According to r2SCAN with HSE06 band edges, Si on In's site in wurtzite InN [P63mc] (remark: a further charge may be stable; this method missed its lab check) has a highest stable charge of 1 e and a lowest stable charge of 0.00 e.
According to r2SCAN-D4/SMD//B3LYP-D4, H2O + Zn(OH)(OSn(OH)3)(H2O)2 = Sn(OH)4 + Zn(OH)2(H2O)2 (aqueous, left to right) (undissociated molecules at 1 mol/L in pure water, no explicit solvent) (remark: checked against only a few measurements) has a Gibbs energy of reaction at 25 °C of 3.6 kJ/mol.
According to B3LYP-D4/C-PCM, the second intermediate in the aqueous cleavage of the Si-Si bond of SiH2(OH)-SiF3 (a cluster model of silicon) by F⁻ (3 further explicit waters, etchant at 1 mol/L, associative path; at this point: with the bond broken and a new group on the center) has a Si-Si distance (bond to the leaving group) of 4.467 Å, a Si-F distance (new bond) of 1.634 Å and an angle between the new bond and the bond to the leaving group of 174 degrees.
According to transition-state theory on r2SCAN+rVV10, the reaction MoCl5 → MoCl4* + Cl* at a full inhibitor layer of (dimethylamino)trimethylsilane (bound by SiMe3(NMe2) → SiC5H14N* + ½ H2; 2.0 per nm²) on bare Mo(110) (1.54 nm² cell, gas at 10 Pa) (remark: not checked against measurements; from a constrained structure, not a true saddle; the inhibitors move aside, over an unknown barrier; with estimated vibrations) has a log10 of the net rate per site in s⁻¹, ignoring competing reactions (250 °C) of 4.1, a log10 of the net rate per site in s⁻¹, ignoring competing reactions (400 °C) of 4.1 and a log10 of the net rate per site in s⁻¹, ignoring competing reactions (550 °C) of 4.0.
At the ωB97M-V//ωB97X-D3(BJ) level, the gas-phase dissociation SiMe2(OMe)2⁺ → SiMe2(OMe)⁺ + OCH3 (remark: not checked against measurements) shows a dissociation energy at 0 K of 1.78 eV.
At the LDA level, wurtzite Al0.75Sc0.25N with In on 12.5% of the cation sites (stress-free, one quasi-random Al30Sc12In6N48 cell) shows a longitudinal sound speed along c at open circuit of 8.26 km/s.
At the r²SCAN level, orthorhombic antipolar Hf0.5Zr0.5O2 (space group No. 61, Pbca) containing calcium on 3.12% of its cation sites and charge-balancing oxygen vacancies on 1.56% of its O sites (clamped to the polar phase's (001) plane at 0% biaxial strain, in its own lowest orientation, one quasi-random Zr16Hf15CaO63 cell) (remark: not checked against measurements) shows a shortest edge of the pseudocubic cell of 5.056 Å, a middle edge of the pseudocubic cell of 5.090 Å and a longest edge of the pseudocubic cell of 5.269 Å.
According to PBEsol on r2SCAN+rVV10 geometries, Al on the Hf sublattice at the 180° domain boundary on (100) in polar orthorhombic Hf0.5Zr0.5O2 (Pca2_1, No. 29) (with the tetragonal pattern kept and the polar layers in register, cations ordered in planes that alternate along c, charge -1, defect at (0, 0, 0) of the non-polar parent's cell, one defect per 51 Å² of wall, wall moving with oxygen staying in its cation tetrahedron) (remark: not checked against measurements; depends on the cell's width) has a barrier for the same area of wall without the defect of 0.294 eV.